{"compound": "In2PaVO8", "space_group": "Cmmm, No. 65", "method": "r2SCAN", "n-type DOS effective mass [m₀]": 1.9, "effective density of states in the conduction band at 300 K [cm^-3]": 6.6e+19, "energy offset of the second conduction band from the first [eV]": 0.29, "m_h [m₀]": 2.3, "effective hole mass for density of states calculations [m₀]": 2.9, "effective density of states in the valence band at 300 K [cm^-3]": 1.2e+20}
{"compound": "SrCa8Mg4", "space_group": "I4/mmm, No. 139", "method": "r2SCAN", "ω_p [eV]": 3.41, "root mean square (RMS) electron velocity on the Fermi surface [×10⁵ m/s]": 4.36, "ρλ [×10⁻¹⁶ Ω m²]": 20.4, "smallest intraband plasma frequency [eV]": 2.82, "maximum plasma energy ħω_p [eV]": 4.36, "best-axis ρλ [×10⁻¹⁶ Ω m²]": 14.2}
{"compound": "Y3Mg3IrCu2", "space_group": "P-62m, No. 189", "method": "r2SCAN", "calculated band-gap energy (incl. SOC) [eV]": 0.00}
{"compound": "RbCoBr2F", "space_group": "P21/m, No. 11", "method": "r2SCAN+U+rVV10", "magnitude of the Co quadrupole coupling constant [MHz]": 86.6, "highest ν_NQR(Co) [MHz]": 17.6, "principal EFG component V_zz at the F site [×10²¹ V/m²]": 7.12, "η of the EFG at F": 0.57}
{"compound": "Ag4HfF10", "space_group": "I4/m", "method": "HSE06", "calculated min. direct gap [eV]": 0.51}
{"compound": "Rb4K2Be2O5", "space_group": "C2/m, No. 12", "method": "r2SCAN shifted to the HSE06 gap", "lowest photon energy with direct absorption coefficient α_dir ≥ 1 μm⁻¹ [eV]": 4.22, "calculated absorption onset relative to the band gap [eV]": 0.58, "lowest photon energy with direct absorption coefficient α_dir ≥ 10 μm⁻¹ [eV]": 5.51, "α_dir(589 nm) [per μm]": 0.00, "photovoltaic efficiency limit of a 0.5 μm film from direct optical transitions [%]": 0.0}
{"compound": "C24H20Cd2Cl2N12O2", "space_group": "P-1", "method": "r2SCAN+rVV10", "mean atoms-in-molecules (AIM) charge on Cd [e]": 1.27, "mean atoms-in-molecules (AIM) charge on C [e]": 0.27, "mean atoms-in-molecules (AIM) charge on O [e]": -1.19, "mean atoms-in-molecules (AIM) charge on N [e]": -0.78, "mean atoms-in-molecules (AIM) charge on H [e]": 0.20, "mean atoms-in-molecules (AIM) charge on Cl [e]": -0.71}
{"compound": "Y3Rh", "space_group": "Cmcm, No. 63", "method": "r2SCAN", "closest Y–Rh contact distance [Å]": 2.85}
{"compound": "La3ScSi2", "space_group": "Immm, No. 71", "method": "r2SCAN", "imaginary dielectric function ε_2 (interband only) at 0.5 eV": 42, "imaginary dielectric function ε_2 (interband only) at 0.75 eV": 32, "imaginary dielectric function ε_2 (interband only) at 1 eV": 25, "imaginary dielectric function ε_2 (interband only) at 1.25 eV": 22, "imaginary dielectric function ε_2 (interband only) at 1.5 eV": 21, "imaginary dielectric function ε_2 (interband only) at 2 eV": 18}
{"compound": "SrCeScO4", "space_group": "Cmc21, No. 36", "method": "r2SCAN+U", "conduction-band effective mass [m₀]": 20.00}
{"compound": "ZnNi3B4O10", "space_group": "P1, No. 1", "method": "r2SCAN+U", "closest B–O contact distance [Å]": 1.34, "closest Zn–O contact distance [Å]": 1.95, "closest Ni–O contact distance [Å]": 2.00}
{"compound": "Sc8CTe3Se3", "space_group": "R-3m, No. 166", "method": "r2SCAN", "real relative permittivity (n² − k²) at 633 nm": -0.40, "imaginary permittivity ε″ at 633 nm": 7.5}
{"compound": "Sr2Pd3Al5", "space_group": "Ibam, No. 72", "method": "r2SCAN", "hyperbolic spectral bandwidth Δ(ħω) [eV]": 0.00, "mean imaginary part of the interband dielectric function from 800 to 2500 nm": 46}
{"compound": "Ba2Cu3InGe4", "space_group": "P-4m2", "method": "r2SCAN", "imaginary dielectric function ε_2 (interband only) at 0.5 eV": 66, "imaginary dielectric function ε_2 (interband only) at 0.75 eV": 26, "imaginary dielectric function ε_2 (interband only) at 1 eV": 16, "imaginary dielectric function ε_2 (interband only) at 1.25 eV": 12, "imaginary dielectric function ε_2 (interband only) at 1.5 eV": 12, "imaginary dielectric function ε_2 (interband only) at 2 eV": 14}
{"compound": "Ba2PdAu2", "space_group": "C2/m", "method": "r2SCAN", "imaginary dielectric function ε_2 (interband only) at 3 eV": 7.5, "imaginary dielectric function ε_2 (interband only) at 5 eV": 4.5}
{"compound": "C9H19Br2N3O5Pt", "space_group": "P-1", "method": "r2SCAN+rVV10", "calculated E_g^dir (with SOC) [eV]": 2.35}
{"compound": "Li2V6O13", "space_group": "C2/m, No. 12", "method": "r2SCAN+U", "principal EFG component V_zz at the Li site [×10²¹ V/m²]": -0.14, "η of the EFG at Li": 0.97, "magnitude of the Li quadrupole coupling constant [MHz]": 0.134, "highest ν_NQR(Li) [MHz]": 0.077}
{"compound": "Sr2MgZn3Sn4", "space_group": "P-4m2, No. 115", "method": "r2SCAN", "L*": 78, "a*": -2, "yellowness (b*)": -5, "CIELAB chroma C*": 5}
{"compound": "CoPt2", "space_group": "P-3m1, No. 164", "method": "r2SCAN", "mean atoms-in-molecules (AIM) charge on Co [e]": 0.56, "mean atoms-in-molecules (AIM) charge on Pt [e]": -0.28}
{"compound": "Ba3Cu2HgO6", "space_group": "P4/mmm, No. 123", "method": "r2SCAN+U", "magnetic moment [μ_B/atom]": 0.0}
{"compound": "Ca3Au4Sb2", "space_group": "C2/m", "method": "r2SCAN", "unscreened Drude plasma energy [eV]": 3.46, "lowest principal unscreened plasma frequency [eV]": 0.85, "lowest plasmon energy [eV]": 11.42, "α_s (opaque sample) [%]": 49, "daylight transmission at 10 nm thickness [%]": 20, "hyperbolic spectral bandwidth Δ(ħω) [eV]": 0.59}
{"compound": "CsIrTaO6", "space_group": "Imma, No. 74", "method": "HSE06", "calculated min. direct gap [eV]": 1.42}
{"compound": "Ca2Zn2In", "space_group": "Cmmm, No. 65", "method": "r2SCAN", "formation energy per atom [eV atom⁻¹]": -0.4}
{"compound": "C10H18Cl2N2O4Zn", "space_group": "C2/c, No. 15", "method": "r2SCAN+rVV10", "conduction-band effective mass [m₀]": 1.90}
{"compound": "Ti6AlSb", "space_group": "Amm2, No. 38", "method": "r2SCAN", "ω_p [eV]": 1.45, "root mean square (RMS) electron velocity on the Fermi surface [×10⁵ m/s]": 1.72, "ρλ [×10⁻¹⁶ Ω m²]": 43.6, "smallest intraband plasma frequency [eV]": 1.14, "maximum plasma energy ħω_p [eV]": 1.61, "best-axis ρλ [×10⁻¹⁶ Ω m²]": 37.4}
{"compound": "SrBe2Si2O7", "space_group": "Pmn21", "method": "r2SCAN", "energy separation ΔE to the next valence band [eV]": 0.00}
{"compound": "Ti2Pd8Zn", "space_group": "C2/m, No. 12", "method": "r2SCAN", "closest Ti–Pd contact distance [Å]": 2.60, "closest Pd–Zn contact distance [Å]": 2.64}
{"compound": "Sc3Au4In", "space_group": "P4/mmm, No. 123", "method": "r2SCAN", "closest Sc–Au contact distance [Å]": 2.89, "closest Au–In contact distance [Å]": 2.97}
{"compound": "C8H12Br2O", "space_group": "P-1, No. 2", "method": "r2SCAN+rVV10", "closest C–H contact distance [Å]": 1.09, "closest C–O contact distance [Å]": 1.44, "closest C–Br contact distance [Å]": 1.99}
{"compound": "HfCo2Ir", "space_group": "P4/mmm, No. 123", "method": "r2SCAN", "remark": "With all its spins parallel, the crystal lies 12 meV per spin above this order in r2SCAN, which is far less than in the model. So its spins don't follow the model, and none of these values can be relied on", "avg. spin mag. moment per Co (own + induced) [Bohr magnetons]": 1.28}
{"compound": "Ti3Nb", "space_group": "I4/mmm, No. 139", "method": "r2SCAN", "magnetic moment on the niobium atom [Bohr magnetons]": -0.29}
{"compound": "Y4PtTeSe2", "space_group": "P2/m, No. 10", "method": "r2SCAN+rVV10", "wavelength of the dip in reflectivity [nm]": 430, "reflectance at the dip minimum [%]": 24}